Simulation summary

PBEsol predicts that a fluorine-on-oxygen substitution (F_O) (site 10 of 10) in Ta₃SbO₁₀ [Pmm2] (x_F = 5%) has a lattice constant a of 3.868 Å, a b-axis lattice constant of 3.883 Å, a unit-cell edge length c of 13.10 Å, an average of the 2 shortest interatomic distances from the doping site of 2.036 Å and a relative change in mean atomic volume of 1.730 %.
r2SCAN gives an indium-on-magnesium substitution (In_Mg) (site 1 of 2) in CdAg₅Mg₄ [P4/mmm] (x_In = 6.25%) a lattice constant a of 3.272 Å, a unit-cell edge length c of 16.96 Å, an average of the 8 shortest interatomic distances from the doping site of 2.905 Å and a relative change in mean atomic volume of 0.365 %.
PBE gives a manganese-on-tantalum substitution (Mn_Ta) (site 1 of 2) in tantalum nitride [P6₃/mmc] (substituted fraction x = 1/16) a lattice constant a of 2.931 Å, a unit-cell edge length c of 11.64 Å, an average of the 6 shortest interatomic distances from the doping site of 2.253 Å and a relative change in mean atomic volume of -0.902 %.
PBE+D3(BJ) predicts that ReMoS₃Se [Pmn2₁] has a lattice constant a of 3.146 Å, a b-axis lattice constant of 5.453 Å, a unit-cell edge length c of 12.32 Å, a D_calc of 7.186 g cm⁻³, a nearest-neighbor distance averaged over all atoms of 2.407 Å and an average interlayer distance d of 6.159 Å.
PBEsol predicts that Fe₂CuSr₃O₆ [Pmmm] has a lattice constant a of 3.429 Å, a b-axis lattice constant of 3.794 Å and a unit-cell edge length c of 12.15 Å.
rVV10 predicts that a vanadium-on-tungsten substitution (site 1 of 4) in W₄Se₅Te₃ [Cm] (substituted fraction x = 1/8) has a lattice constant a of 27.63 Å, a b-axis lattice constant of 3.451 Å, a unit-cell edge length c of 5.973 Å, an average of the 6 shortest interatomic distances from the doping site of 2.547 Å and a relative change in mean atomic volume of -0.536 %.
PBEsol predicts that a silver-on-platinum substitution (Ag_Pt) in PtZrGe [F4̄3m] (substituted fraction x = 1/8) has a lattice constant a of 6.146 Å, an average of the 8 shortest interatomic distances from the doping site of 2.686 Å and a relative change in mean atomic volume of 0.609 %.
PBEsol predicts that Pt₂ZrY [Amm2] has a lattice constant a of 4.377 Å, a b-axis lattice constant of 3.509 Å, a unit-cell edge length c of 10.35 Å, a D_calc of 11.91 g cm⁻³, a nearest-neighbor distance averaged over all atoms of 2.792 Å and a shortest nearest-neighbor distance of 2.764 Å.
r2SCAN predicts that GaInN₂ [Cm] has a lattice constant a of 12.38 Å, a b-axis lattice constant of 3.352 Å and a unit-cell edge length c of 8.018 Å.
r2SCAN predicts that a germanium-on-antimony substitution (Ge_Sb) in La₅Sb₃ [P6₃/mcm] (substituted fraction x = 1/12) has a lattice constant a of 9.545 Å, a unit-cell edge length c of 6.674 Å, an average of the 11 shortest interatomic distances from the doping site of 3.478 Å and a relative change in mean atomic volume of -0.625 %.
r2SCAN predicts that ZnCdSe₂ [P3m1] has a lattice constant a of 4.153 Å, a unit-cell edge length c of 6.884 Å, a D_calc of 5.422 g cm⁻³, a nearest-neighbor distance averaged over all atoms of 2.506 Å and a shortest nearest-neighbor distance of 2.450 Å.
r²SCAN+D3(BJ) predicts that Sn₅CdO₆ [Pmm2] has a lattice constant a of 3.787 Å, a b-axis lattice constant of 11.34 Å and a unit-cell edge length c of 4.693 Å.
PBEsol predicts that a zinc-on-nickel substitution (Zn_Ni) in Ni₂CoFe₃ [P4/mmm] (x_Zn = 12.5%) has a lattice constant a of 2.466 Å, a unit-cell edge length c of 10.66 Å, an average of the 12 shortest interatomic distances from the doping site of 2.508 Å and a relative change in mean atomic volume of 0.305 %.
LDA predicts that N substituting for O (site 3 of 4) in Mg7ZnO8 [Cmmm] (1 in 16) has a lattice constant a of 5.911 Å, a b-axis lattice constant of 11.84 Å, a unit-cell edge length c of 4.182 Å, an average of the 6 shortest interatomic distances from the doping site of 2.105 Å and a relative change in mean atomic volume of 0.929 %.
PBE predicts that an indium-on-cadmium substitution (In_Cd) in defect chalcopyrite cadmium gallium telluride (substituted fraction x = 1/5) has a lattice constant a of 6.273 Å, a unit-cell edge length c of 12.02 Å, an average of the 4 shortest interatomic distances from the doping site of 2.904 Å and a relative change in mean atomic volume of 0.860 %.
PBEsol gives a two-dimensional (2D) nanosheet of InSbTe₃ a lattice constant a of 4.228 Å, a nearest-neighbor distance averaged over all atoms of 2.952 Å, a thickness t measured between outermost atomic centres of 7.060 Å and a mean interatomic distance between indium and its 6 nearest neighbouring atoms of 2.986 Å.